Calculated properties

hcp Ru(0001) surface with a single Ta adatom per surface supercell, surface cell area 101 Å² | r2SCAN | mean Ru-Ta bond length between added atoms and the substrate 2.39 Å